DFT results

crystal; symmetry; theory; remark; enthalpy of mixing ΔH_mix from the P4/mmm end members Ga2PN and Al2PN [meV per atom]
AlGa3N2P2; I4/mmm; PET-OMAD-S (machine-learned potential); doubtful: the cell and its end members may not have kept one structure; -3.446